Computed values

Within r2SCAN, Si: silicon with 1 P added and 3 Si removed, in charge state −1, structure 756b49 is found to have an energy change from the start of -0.60 eV.